DFT results

HSE06 hybrid DFT run on LaThTe2Cl3 (Cmcm) finished: calculated smallest direct gap = 0.09 eV
r2SCAN meta-GGA run on NiMnSe2 (C2) finished: maximum local magnetic moment = 4.16 Bohr magnetons, saturation magnetization = 0.40 T, energy advantage of parallel spin alignment over the best alternative arrangement = 39.1 meV per magnetic atom
r2SCAN meta-GGA run on KPt3RhO8 (R-3m) finished: net magnetic moment μ = 0.00 μ_B/atom
r2SCAN+U+rVV10 run on Co(OH)3 (R3c) finished: calculated energy gap = 2.71 eV